Compound & Symmetry & Functional & Result \\
\hline
Sc5MgAl4 & P4/mmm & r2SCAN & theoretical band gap 0.0 eV \\
In2AlP3 & I-4m2, #119 & derived from AMSET without the carriers' screening of phonons (r2SCAN's bands fitted to HSE06's, with spin-orbit coupling), and from the phonons' Boltzmann equation (r2SCAN) & peak figure of merit with electrons at 900 K for the lattice scaled from 300 K 0.247 \\